DFT results

* a-In-Zn-O (cation ratio In:Zn = 1:3), O atom (bonded to 1 In and 3 Zn; 2.28 Å from the defect) at an O vacancy (charge +2; the missing O was bonded to 4 Zn; nearest metals Zn at 1.5 Å, Zn at 1.9 Å, Zn at 2.8 Å, Zn at 2.9 Å and Zn at 3.0 Å): LAK on r²SCAN geometries (remark: such values missed their lab check; a learned potential made the glass; includes a lasting rearrangement of the glass; the sign means little, as η is near 1) ¹⁷O quadrupole coupling constant (C_Q) -3.43 MHz